Q: What does r2SCAN give for La9Y2Sc [P4/mmm]?
A: The log moment slope with log volume is 2.09 and the hydrostatic bulk modulus is 25.7 GPa.

Q: What does r2SCAN give for MnN3Sr [Cmcm]?
A: The log moment slope with log volume is 2.31 and the hydrostatic bulk modulus is 91.6 GPa.

Q: What does r2SCAN give for Ta4MnPt5 [P4/mmm]?
A: The log moment slope with log volume is 0.54 and the hydrostatic bulk modulus is 243 GPa.

Task: estimate the r2SCAN result for MnRh2Zn [Fm-3m].
Answer: log moment slope with log volume 0.62 and hydrostatic bulk modulus 187 GPa

Task: estimate the r2SCAN result for B4CaGa3O12 [R32].
Answer: log moment slope with log volume 0.18 and hydrostatic bulk modulus 165 GPa

Q: What does r2SCAN give for B2FeW2 [P4/mbm]?
A: The log moment slope with log volume is 1.36 and the hydrostatic bulk modulus is 316 GPa.

Q: What does r2SCAN give for La5Ni2Sn [I4/mcm]?
A: The log moment slope with log volume is 3.82 and the hydrostatic bulk modulus is 47.7 GPa.

Task: estimate the r2SCAN result for AlNb6V [Pm-3].
Answer: log moment slope with log volume 4.35 and hydrostatic bulk modulus 168 GPa

Q: What does r²SCAN+U give for Ba2O8Ti3Y [P4/mmm]?
A: The log moment slope with log volume is 4.01 and the hydrostatic bulk modulus is 132 GPa.

Task: estimate the r²SCAN+U result for Ba2LaO9Ti3 [Cmmm].
Answer: log moment slope with log volume 0.61 and hydrostatic bulk modulus 185 GPa

Q: What does r2SCAN give for CrGeZr [Pnma]?
A: The log moment slope with log volume is 1.10 and the hydrostatic bulk modulus is 121 GPa.

Task: estimate the r2SCAN result for ordered Hf0.5Ti0.5CoCuAl [P-4m2].
Answer: log moment slope with log volume 1.49 and hydrostatic bulk modulus 151 GPa